crystal, space group, functional, result
Fe2Co, I4/mmm, r2SCAN, local magnetic moment on Fe 2.94 μB; local magnetic moment on Co 1.95 μB
Ca2 I6 Pu1, "C2/m, no. 12", r2SCAN+rVV10, local magnetic moment on Pu 5.58 μB
Ag5 Mn1 Te6, "C2/m, no. 12", r2SCAN+rVV10, local magnetic moment on Mn 4.00 μB
Ti5Ga2Sn, I4/mcm, r2SCAN, local magnetic moment on Ga -0.04 μB; local magnetic moment on Sn -0.08 μB
Cr2 Cu1 Fe1 O7, "P1, no. 1", r2SCAN+U, local magnetic moment on Cu 0.66 μB; local magnetic moment on Fe 3.89 μB
Ag1 La2 Sn1, "P4/mmm, no. 123", r2SCAN, local magnetic moment on La 0.12 μB
RhPt3, Pm-3m, r2SCAN, local magnetic moment on Rh 0.84 μB; local magnetic moment on Pt 0.43 μB
Ni2 Pt8 Rh1, "P-1, no. 2", r2SCAN, local magnetic moment on Ni 1.14 μB; local magnetic moment on Rh 0.86 μB
I6 Na1 Pu1 Tl2, "R3, no. 146", r2SCAN+rVV10, local magnetic moment on Pu 4.92 μB
NaPuBe2H8, P-3, r2SCAN, local magnetic moment on Pu 4.33 μB
umangite (Cu3Se2), -, r2SCAN, local magnetic moment on Se 0.08 μB
Ti2FeCu, Fm-3m, r2SCAN, local magnetic moment on Ti 0.70 μB; local magnetic moment on Fe -1.77 μB; local magnetic moment on Cu 0.11 μB
CeUVO6, P-31c, r2SCAN+U, local magnetic moment on Ce 0.96 μB; local magnetic moment on U 0.11 μB; local magnetic moment on V 1.47 μB
C2 Na1 Ni1 O6, "R-3, no. 148", r2SCAN+U, local magnetic moment on Ni 1.54 μB; local magnetic moment on O -0.06 μB
Ru2 U1 Zn1, "P4/mmm, no. 123", r2SCAN, local magnetic moment on U 0.53 μB; local magnetic moment on Ru -0.16 μB
Co1 Rb1 S3 Ta1, "P2_1/m, no. 11", r2SCAN, local magnetic moment on Co 1.48 μB; local magnetic moment on Ta -0.20 μB
RbMnRhCl6, P312, r2SCAN+U+rVV10, local magnetic moment on Mn 4.49 μB
Na3Cr2USe6, C2/m, r2SCAN, local magnetic moment on Cr 3.23 μB; local magnetic moment on U 2.30 μB
O1 Rh2 Sc6, "P2_1/c, no. 14", r2SCAN, local magnetic moment on Rh 0.04 μB
Al1 Gd1 Ni1, "P-62m, no. 189", r2SCAN, local magnetic moment on Gd 7.11 μB
Ce2 N6 Sr3 U1, "C2/m, no. 12", r2SCAN, local magnetic moment on Ce 0.47 μB; local magnetic moment on U -0.90 μB
Rb4Y3PuO8, R-3m, r2SCAN+U, local magnetic moment on Pu 4.39 μB
K2NaCu2Br6, C2/m, r2SCAN+rVV10, local magnetic moment on Cu 0.29 μB
Hg1 Na4 Pu3 S8, "R-3m, no. 166", r2SCAN, local magnetic moment on Pu 4.51 μB